First-principles data

Compound	Space group	Case	Functional	Result
Fr2RbSb	P63/mmc	-	PET-MAD-S 1.6 (machine-learned potential)	lowest optical-branch frequency at the BZ center (negative for an imaginary mode) 23.07 cm⁻¹
CrSbSe	P213	(001) surface plane, thickness t = 6.3 Å	DFT (PBEsol)	magnetic moment per atom 1.00 μB per atom
Sc-Ir-Co-Ni compound Sc4IrCoNi2	R-3m	hafnium-on-scandium substitution (Hf_Sc) (8-fold site), on 1 of 16 sublattice sites	r2SCAN meta-GGA	DOS near E_F (about ±0.4 eV) 0.617 states/eV per atom
Mg-Zn-Al compound Mg6ZnAl	P-6m2	germanium-on-aluminum substitution (Ge_Al), on 1 of 6 sublattice sites	r2SCAN meta-GGA	DOS near E_F (about ±0.4 eV) 0.346 states/eV per atom
GeScSe	P4/nmm	(100) surface plane, thickness t = 7.3 Å	r2SCAN+rVV10	E_vac − E_CBM 4.92 eV
Cl6Cu2Te	-	neutral vacant tellurium site (Va_Te) in a sheet, 36-atom simulation cell	r2SCAN meta-GGA	work function 6.23 eV
Sc2MnPd9	P4/mmm	neutral Mn-on-Pd antisite (site 1 of 4), 24-atom cell	PBEsol+DMFT	largest screened d-shell local moment in the paramagnetic phase 4.064 Bohr magnetons; instantaneous d-shell moment (maximum over sites) 4.140 Bohr magnetons
LaNiGe	P4/nmm	neutral Ge vacancy, 24-atom cell	r2SCAN meta-GGA	DOS near E_F (about ±0.4 eV) 0.774 states/eV per atom
Li4UO5	I4/m	H substituting for O (next to 5 Li and 1 U), 1 in 20	DFT (PBEsol)	total spin moment per cell 1 Bohr magnetons; highest spin moment of any atom 0.374 Bohr magnetons
hafnium molybdenum germanide Hf5Mo5Ge6	P321	neutral vacant molybdenum site (Va_Mo) (14-fold site), 32-atom simulation cell	HSE12s	DOS near E_F (about ±0.4 eV) 0.466 states/eV per atom
As2SSc6	C2/m	-	optB88-vdW	DOS near E_F (about ±0.4 eV) 0.948 states/eV per atom
vanadium carbide V3C2	R-3c	neutral hydrogen in an interstitial position (H_i), 40-atom simulation cell	r2SCAN meta-GGA	DOS near E_F (about ±0.4 eV) 0.537 states/eV per atom
lanthanum vanadium nitride LaVN2	P3121	-	DFT-LDA	DOS near E_F (about ±0.4 eV) 0.571 states/eV per atom
Sc6Ru5Co	Immm	-	r2SCAN meta-GGA	formation energy from the elements -0.53 eV atom⁻¹
Au-Cu-Sn compound AuCu2Sn3	P-3m1	-	DFT (PBEsol)	lowest optical-branch frequency at the BZ center (negative for an imaginary mode) 39.90 cm⁻¹
tungsten vanadium iridium oxide WV2IrO8	Imm2	molybdenum-on-vanadium substitution (Mo_V) (site 2 of 2), on 1 of 6 sublattice sites	HSE06 hybrid DFT	substitution energy 2.39 eV
vanadium ruthenium germanide VRu3Ge2	P4/mmm	(101) surface plane, thickness t = 8.5 Å	HSE12	DOS near E_F (about ±0.2 eV) 0.288 states/eV per atom; spin polarisation of the electronic states near the Fermi level -4.58 %; highest spin moment of any atom 1.119 Bohr magnetons
magnesium silicide Mg15Si	P-6m2	neutral vacant magnesium site (Va_Mg) (site 3 of 5), 48-atom cell, Si-rich growth conditions	r2SCAN meta-GGA	formation energy E_f 0.84 eV
cadmium mercury zinc telluride CdHg3ZnTe5	R3m	(11-20) surface plane, thickness t = 9.1 Å	r2SCAN+D3(BJ)	E_vac − E_CBM 4.01 eV
sodium actinium bismuth selenide Na2AcBiSe4	P2/m	neutral sodium antisite on the bismuth site (Na_Bi), 32-atom simulation cell	r2SCAN+D3(BJ)-ATM	highest spin moment of any atom 0.000 Bohr magnetons
hafnium niobium sulfide Hf4NbS10	C2/m	phosphorus-on-sulfur substitution (P_S) (site 3 of 5), on 1 of 30 sublattice sites	rVV10	DOS near E_F (about ±0.4 eV) 0.248 states/eV per atom
Sc-Hf-Ir compound Sc2HfIr3	P4/mmm	-	PET-OMAD-S (machine-learned potential)	formation energy from the elements -0.98 eV atom⁻¹
Ta-V-Pt compound TaVPt6	P4/mmm	neutral vanadium antisite on the tantalum site, 32-atom simulation cell	PBEsol+DMFT	largest screened d-shell local moment in the paramagnetic phase 2.016 Bohr magnetons; instantaneous d-shell moment (maximum over sites) 2.529 Bohr magnetons
Cs-Rb-Cu-Bi compound Cs3Rb2CuBi2	R-3m	-	PET-OMat-S (machine-learned potential)	atomic volume 46.1 Å3/atom